We ran LDA on NaLiAg₂Sr₂S₄ (Cm) (remark: doubtful: it includes the strain energy of another functional's geometry) and found that its excess enthalpy over a mechanical mixture of Cm NaLi₃Sr₂S₄ and Cm NaAg₃Sr₂S₄ is -13.52 meV per atom.